First-principles data

Calculations on neutral antisite silver on the gold sublattice (Ag_{Au}) (site 3 of 3) in AgAu4La2Ge3 in P-4m2, tetragonal (supercell size: 30 atoms, reference: pure elements) with DFT (r2SCAN) yield a defect formation enthalpy ΔHf of 0.71 eV.

Calculations on the (10-10) surface of W6Ag in R-3 (3.4 Å film) with DFT (r2SCAN) yield a surface formation energy of 2.70 J/m2.

Calculations on a (001)-oriented film of HfNiAs2 (thickness t ≈ 13 Å (ordered-cell indices)) with DFT (r2SCAN) yield a calculated band gap of 0.00 eV.

With PET-MAD-S 1.6 (machine-learned potential), we obtain for a neutral yttrium vacancy defect (Vac_{Y}) in CuScY in P31m, trigonal (supercell size: 27 atoms, reference: pure elements) a defect formation enthalpy ΔHf of 2.43 eV.